| Formula | Symmetry | Method | Remark | Lowest Γ-point phonon frequency excluding acoustic modes (imaginary reported as negative) [cm-1] |
|---|---|---|---|---|
| SiPCl | Ima2 | PET-MAD-S 1.6+D3(BJ) (machine-learned potential) | doubtful: it relaxed to a cell whose proportions differ from the given one's by over 8% | 74.91 |